Computed values

| Compound | Symmetry | System | Functional | Remark | Transverse ordinary magnetoresistance Δρ/ρ$_0$ (three-axis mean, B × mean free path = 100 T·nm) [%] | Transverse ordinary magnetoresistance Δρ/ρ$_0$ (three-axis mean, B × mean free path = 1000 T·nm) [%] | Longitudinal orbital MR (three-axis average, field × mean free path = 100 T nm) [%] | Longitudinal orbital MR (three-axis average, field × mean free path = 1000 T nm) [%] |
|---|---|---|---|---|---|---|---|---|
| TlCu4Se3 | P4/mmm | r2SCAN structure | HSE06 + Boltzmann transport with a constant mean free path | not checked against measurements | 1.3 | 54 | 0.74 | 26 |